DFT results

thermal ALD cycle MoI4 / purge / (CH3)2NNH2 / purge for Mo on Mo(110), doses: 10 Pa for 2 s then 100 Pa for 10 s, with 5 s purges | a mean-field microkinetic model on RPBE//rev-vdW-DF2 (worse than guessing on published processes) (remark: this model missed its lab check; saturation is unsure, as dense layers rebuild the surface; unlimited, CVD-like growth from an endless supply of gas, with solid C favoured) | net per-cycle Mo growth at 400 °C: 1200 atoms/nm²
BuNH2 adsorbed on amorphous SiO2 with 2.1 OSiMe3 and 2.1 OH per nm², coverage 0.69 per nm², intact | ωB97M-V//r2SCAN+rVV10 (remark: not checked against measurements; distant slab atoms move, so it may depend on the cell's size; one small patch, and a learned potential made the glass; the surface is metastable, as it has a lower form) | adsorption energy E$_{ads}$ (negative = exothermic): -1.01 eV
low-density amorphous InGaZnO$_{4}$ (5.24 g/cm³), O atom (bonded to 2 In and 2 Zn; to 1 In, 1 Ga and 2 Zn without the defect; 3.17 Å from the defect) at an O vacancy holding one H (charge -1; as H on metal; the missing O was bonded to 2 In and 1 Zn; nearest metals In at 1.6 Å, In at 1.8 Å, Zn at 2.2 Å, Zn at 2.6 Å and In at 3.4 Å) | r²SCAN (remark: not checked against measurements; a learned potential made the glass; metals trap two of the electrons, and in HSE06 such forms are almost never as stable as charge +1; without the cell's charged background, about 0.2 eV higher per unit of positive charge; with the core hole its sign may differ) | initial-state O 1s binding energy relative to the average for oxygen in the defect-free film: 0.06 eV | O 1s binding energy shift in the initial-state approximation, relative to the same atom without the defect: 0.33 eV
the gas-phase reaction HfCp2Cl2 → HfCpCl2 + Cp | a collision-limit estimate on PBE0-D3(BJ) (remark: not checked against measurements) | log10 of the upper limit to the high-pressure-limit rate constant (s⁻¹) at 200 °C: -20.1 | log10 of the upper limit to the high-pressure-limit rate constant (s⁻¹) at 300 °C: -13.0 | log10 of the upper limit to the high-pressure-limit rate constant (s⁻¹) at 400 °C: -8.0
diamond cubic Si (Fd$\bar{3}$m), Sc$_\text{i}$ defect, charge 0, spin 3/2, about Td symmetry, nucleus: Si with 4 Si at 2.35 to 2.36 Å, 5.96 Å from the atom with the most spin, mean of 12 alike | r2SCAN on HSE06 geometries (remark: the ground state is unsure; sensitive to the k-mesh; the isotropic part lacks core polarization) | isotropic hyperfine interaction with the ²⁹Si nucleus: -5.78 MHz | silicon-29 dipolar hyperfine coupling constant (A∥ − A$_{iso}$)/2: -0.21 MHz
surface step SiH$_{3}$OC(CH$_{3}$)(CHC(CH$_{3}$)(O))* → SiH$_{2}$OC(CH$_{3}$)(CHC(CH$_{3}$)(O))* + H* on the Co/Si-terminated CoSi$_{2}$(110) surface | harmonic transition-state theory on rev-vdW-DF2 (remark: this method missed its lab check on barriers; a lower, chelated state may have been missed; it probably has a faster way to split) | log₁₀ of the forward rate constant k$_{f}$ (s⁻¹) at 200 °C: 10.0 | log₁₀ of the forward rate constant k$_{f}$ (s⁻¹) at 300 °C: 10.4 | log₁₀ of the forward rate constant k$_{f}$ (s⁻¹) at 400 °C: 10.7
diamond-cubic Ge (Fd-3m), Cd on Ge's site | HSE (remark: an unsure finite-size correction; spin-orbit coupling matters here, and is left out; may be too deep; a charge may not be stable; this method missed its lab check) | (-/0) CTL above the VBM: 0.24 eV | (-/0) CTL below the CBM: 0.52 eV | (2-/-) CTL above the VBM: 0.47 eV | (2-/-) CTL below the CBM: 0.29 eV; vs expt.: Ge (Fd-3m): defect level above the valence band 0.15 eV (for Cd, acceptor), defect level above the valence band 0.054 eV (for Cd, acceptor, ionization energy), defect level above the valence band 0.06 eV (for Cd, double acceptor, first ionisation level), defect level above the valence band 0.06 eV (for Cd, double acceptor, first ionization level)
isolated slab with 8 metal-atom layers built from bulk P21/c HfO$_{2}$ in the (001) orientation, with 2 H2O taken up on each face per 26 Å² cell | r2SCAN on r2SCAN+rVV10 geometries (remark: the same calculation in r2SCAN+rVV10 missed its lab check) | γ$_{surf}$ (mean of both faces, relative to the crystal and free H2O at 0 K): -0.09 J/m² | [E(slab + n H$_{2}$O) − E(bare slab) − n E(H$_{2}$O)]/n: -1.529 eV
otherwise H-passivated 4H-SiC(000$\bar{1}$), reaction CH3* → CH2* + H* (decomposition of an adsorbed fragment; the group's H moves to a surface C atom that is two bonds from its site) at two neighbouring top atoms (C-CH3 and bare C), 0.98 nm² cell | transition-state theory on rev-vdW-DF2//r2SCAN+rVV10 (remark: r2SCAN+rVV10 missed its lab check on barriers) | log10[k(1100 °C)/s⁻¹]: 9.0 | log10[k(1350 °C)/s⁻¹]: 9.7 | log10[k(1600 °C)/s⁻¹]: 10.1
amorphous Ga-Zn oxide (Ga:Zn = 1:5), O atom (bonded to 1 Ga and 2 Zn; 3.86 Å from the defect) at interstitial H (charge +1; as a hydroxyl; nearest metals Zn at 2.4 Å, Zn at 2.4 Å, Zn at 2.6 Å, Zn at 2.8 Å and Zn at 2.8 Å) | r²SCAN (remark: not checked against measurements; a learned potential made the glass; includes a lasting rearrangement of the glass; without the cell's charged background, about 0.2 eV higher per unit of positive charge; with the core hole its sign may differ) | initial-state O 1s binding energy relative to the average for oxygen in the defect-free film: -0.19 eV | O 1s binding energy shift in the initial-state approximation, relative to the same atom without the defect: -0.05 eV
gas-phase dissociation Ti(NH2)2(NMe2) → Ti(NH2)2 + NMe2 | r2SCAN-D4//ωB97X-D3(BJ) (remark: not checked against measurements) | bond dissociation energy at 0 K: 3.51 eV
an O vacancy with added 2 H near the interface of amorphous HfO2 on amorphous In2O3, 2.4 Å into the amorphous In2O3 from interface 1 | HSE (remark: one site in one model) | net magnetic moment (spin only) in charge state +2: 0.00 Bohr magnetons